First-principles data

r2SCAN+SOC predicts that a (100)-oriented tetragonal LaBC surface (space group I4mm, tetragonal) (thickness t = 9.9 Å) has an electron affinity of 1.71 eV.